{"formula": "magnesium metasilicate", "sg": "C2/m", "xc": "PBEsol", "static εr": 7.5, "observed": "MgSiO3 (phase not stated): static permittivity = 6 (ceramic, at 1 MHz)"}
{"formula": "ordered NaTa0.5Nb0.5O3", "sg": "R3", "xc": "PBE", "static εr": 64.3}
{"formula": "Li3Sb", "sg": "Immm", "xc": "PBEsol", "remark": "doubtful", "static εr": 20.9}
{"formula": "zinc-blende magnesium sulfide", "xc": "PBE", "static εr": 6.7, "observed": "MgS (rock salt, Fm-3m): static permittivity = 11"}